First-principles data

Ruthenium incorporated on the hafnium sublattice (RuHf) in monoclinic hafnia (charge -1, spin 1/2, about C1 symmetry, nucleus: Hf with 7 O at 2.04 to 2.25 Å, 3.32 Å from the atom with the most spin) was studied in DD-PBE0 on HSE06 geometries, where its net spin on the atom (in its Voronoi cell) equals 0.001 electrons.
Within LDA on r2SCAN+rVV10 geometries, a free-standing (001) slab of polar orthorhombic (Pca21) HfO₂ with 6 cation layers (P ∥ c, 1×2 supercell of area 52 Å², 2 OH⁻/H⁺ adsorbate pairs on the +/− polar faces, 1 Ca on Hf sites plus 1 V_O, dopants in the first cation layer at the − face) (remark: not checked against measurements; sensitive to the arrangement of H) is found to have a change on doping in the vacuum-level step (polarization's positive face minus polarization's negative face) of 0.05 eV.
Tetrakis(dimethylamido)zirconium adsorbed on a full inhibitor layer of acetic acid (bound by AcOH → C2H3O2* + ½ H2; 5.6 per nm²), less one molecule per cell, on bare TiN(100) (1.78 nm² cell, gas at 10 Pa) was studied in transition-state theory on r2SCAN+rVV10 (remark: not checked against measurements; its electronic state is in doubt; with estimated vibrations), where its log10 of the equilibrium fractional coverage by the intact molecule, ignoring reactions (250 °C) equals -4.1.
The reaction [C5H7O2]* + Ru(dmbd)(CO)3 → [C5H7O2]Ru(dmbd)(CO)2* + CO (Ru(dmbd)(CO)3 = tricarbonyl(2,3-dimethylbutadiene)ruthenium) at a full inhibitor layer of acetylacetone (enol) (bound by Hacac → C5H7O2* + ½ H2; 2.7 per nm²) on clean copper (111) surface (supercell area of 1.48 nm²) was studied in r2SCAN+rVV10, where its Bader charge of the reacting O atom at the transition state equals -1.21 e, its Bader charge of the reacting Ru atom at the transition state equals 0.88 e and its Bader charge of the reacting C atom at the transition state equals 1.14 e.